Calculated properties

r2SCAN+rVV10 predicts that HfO2, tetragonal, S.G. P42/nmc, cation sites 6.25% Y and 3.12% W (0 GPa, Hf29Y2WO64 quasirandom supercell, single configuration) (remark: this method missed its lab check; the tetragonal cell is distorted, and is tetragonal only on average; functionals disagree widely) has an average low-frequency dielectric constant at constant strain of 47.2, a minimum principal static dielectric constant (clamped, constant strain) of 20.3, a second-largest principal static permittivity at constant strain of 56.6 and a maximum principal value of the clamped static dielectric tensor (constant strain) of 64.7. DFT-HSE06 gives P21/c-phase Hf0.5Zr0.5O2 with 3.12% of the cation sites taken by Al and 1.56% of the anion sites taken by H (0 GPa, Zr16Hf15AlO63H quasirandom supercell, single configuration) an average low-frequency dielectric constant at constant strain of 17.7, a minimum principal static dielectric constant (clamped, constant strain) of 15.0, a second-largest principal static permittivity at constant strain of 18.4 and a maximum principal value of the clamped static dielectric tensor (constant strain) of 19.8.